DFT results

## Pt₈Al₂₁ in I4₁/a, No. 88
RPBE//rev-vdW-DF2 results
harmonic enthalpy of formation at 298 K: -0.742 eV/atom

## HfCl₃ in P6₃/mcm, No. 193
rev-vdW-DF2 results
remark: not checked against measurements; has imaginary modes; open d shells are described poorly without a U
harmonic enthalpy of formation at 298 K (from solid Hf and Cl2 gas at 1 bar): -1.830 eV/atom

## MoZn₆ in Fm3̄m, No. 225
optB88-vdW//rev-vdW-DF2 results
remark: not checked against measurements
harmonic enthalpy of formation at 298 K: -0.046 eV/atom

## sigma-Ta2Al in P42/mnm
optB88-vdW//rev-vdW-DF2 results
harmonic enthalpy of formation at 298 K: -0.231 eV/atom

## Ti₃B₄ in Immm, No. 71
rev-vdW-DF2 results
remark: not checked against measurements
harmonic enthalpy of formation at 298 K: -0.966 eV/atom

## Nb₆Zn₇ in R3̄m, No. 166
RPBE//rev-vdW-DF2 results
remark: not checked against measurements
harmonic enthalpy of formation at 298 K: -0.123 eV/atom

## Ni₃C in R3̄c, No. 167
RPBE//rev-vdW-DF2 results
remark: not checked against measurements
harmonic enthalpy of formation at 298 K: 0.052 eV/atom

## ZrB₁₂ in Fm3̄m, No. 225
RPBE//rev-vdW-DF2 results
remark: not checked against measurements
harmonic enthalpy of formation at 298 K: -0.217 eV/atom